Computed values

Formula & Symmetry & System & Functional & Remark & Result \\
\hline
bixbyite In2O3 & Ia-3 & Mg on In's site next to N on O's site, charge +2, spin 1, on the In site with 6 O at a mean 2.19 Å, about C1 symmetry, nucleus: Mg with 5 O at 1.99 to 2.16 Å and 1 N at 2.33 Å, part of the defect, 2.33 Å from the atom with the most spin & PBEsol on HSE06 geometries & - & ²⁵Mg NQCC 17.8 MHz; net unpaired spin inside the atomic Voronoi polyhedron 0.012 electrons \\
4H-SiC & - & B–Mg defect pair (BSi–MgSi), 4H polytype, charge +1, spin 1, on the quasi-cubic site of Si and the quasi-cubic site of Si, about C1 symmetry, nucleus: Mg with 4 C at 2.15 to 2.29 Å, part of the defect, 2.15 Å from the atom with the most spin & HSE06 & the sign means little, as η is near 1 & ²⁵Mg NQCC -3.85 MHz; asymmetry parameter η 0.97 \\
magnesium oxide MgO & - & Li–N defect pair (LiMg–NO), charge 0, spin 1, about C2v symmetry, nucleus: Mg with 5 O at 2.03 to 2.12 Å and 1 N at 2.19 Å, 2.19 Å from the atom with the most spin, mean of 4 alike & PBEsol on HSE06 geometries & the sign means little, as η is near 1 & ²⁵Mg NQCC 0.03 MHz \\
C & Fd-3m & Mg on C's site next to N on C's site, charge +1, spin 1, about C3v symmetry, nucleus: Mg with 1 N at 1.80 Å and 11 C at 1.87 to 2.55 Å, part of the defect, 1.87 Å from the atom with the most spin & PBEsol on HSE06 geometries & - & ²⁵Mg NQCC -14.5 MHz; net unpaired spin inside the atomic Voronoi polyhedron 0.124 electrons \\
anatase TiO2 & I41/amd & F–Mg defect pair (FO–MgTi), charge 0, spin 1/2, about C2v symmetry, nucleus: Mg with 5 O at 2.03 to 2.17 Å and 1 F at 2.08 Å, part of the defect, 2.17 Å from the atom with the most spin & HSE06 & this charge is never the stable one & ²⁵Mg NQCC 7.00 MHz; asymmetry parameter η 0.04; net unpaired spin inside the atomic Voronoi polyhedron -0.002 electrons; s contribution to the site's PAW-sphere spin magnetisation -0.001 electrons; site-projected net spin of p character (PAW sphere) -0.001 electrons \\
aluminum nitride AlN & - & Ca–Mg defect pair (CaAl–MgAl), charge -1, spin 1/2, about Cs symmetry, nucleus: Mg with 4 N at 2.00 to 2.08 Å, part of the defect, 2.08 Å from the atom with the most spin & DD-PBE0 on HSE06 geometries & - & ²⁵Mg NQCC 11.4 MHz; net unpaired spin inside the atomic Voronoi polyhedron 0.000 electrons \\
monoclinic Ga2O3 & - & In–Mg defect pair (InGa–MgGa), charge 0, spin 1/2, on the Ga site with 6 O at a mean 2.00 Å and the Ga site with 6 O at a mean 2.00 Å, about C1 symmetry, nucleus: Mg with 6 O at 1.97 to 2.16 Å, part of the defect, 2.13 Å from the atom with the most spin & PBEsol on HSE06 geometries & - & ²⁵Mg NQCC 5.03 MHz; net unpaired spin inside the atomic Voronoi polyhedron -0.004 electrons \\
zinc-blende InP & F-43m & Mg on In's site next to a vacancy of P, charge +1, spin 1/2, about C3v symmetry, nucleus: Mg with 3 P at 2.46 Å, part of the defect, 4.65 Å from the atom with the most spin & PBEsol on HSE06 geometries & this charge is never the stable one & ²⁵Mg NQCC 22.5 MHz; net unpaired spin inside the atomic Voronoi polyhedron 0.050 electrons \\
theta-Al2O3 & - & Ga–Mg defect pair (GaAl–MgAl), charge +1, spin 1, on the Al site with 4 O at a mean 1.77 Å and the Al site with 6 O at a mean 1.93 Å, about C1 symmetry, nucleus: Mg with 6 O at 1.94 to 2.12 Å, part of the defect, 2.12 Å from the atom with the most spin & r2SCAN on HSE06 geometries & - & ²⁵Mg NQCC -8.46 MHz; net unpaired spin inside the atomic Voronoi polyhedron -0.007 electrons \\